DFT results

Crystal; Symmetry; Method; L*; CIELAB red-green coordinate a*; CIELAB b*; CIELAB chroma C*
ZrPd2Se3; P2_1/m, no. 11; r2SCAN+rVV10; 62; -2; -8; 8